DFT results

TlSbO3 (R3m) by an optimally tuned hybrid (PBE-based, with a spin-orbit correction) → computed optimally tuned hybrid-functional separation between the lowest direct gap and the fundamental gap 0.39 eV
BaSrCa5Bi2SiO6 (Fmm2) by r2SCAN → shear modulus 33 GPa, E-modulus 82 GPa
Sc2CCl2 (R-3m) by rev-vdW-DF2 → mass per unit volume 3.20 g/cc, signed distance to the hull of all other phases (positive above) -43 meV/atom
Ag2SiTe2Se (Cmc2_1), (100) facet by HSE06, as a correction to r2SCAN+rVV10 → ionization energy I from DFT-HSE06 5.16 eV, hybrid-functional (HSE06) electron affinity at the most stable facet 3.88 eV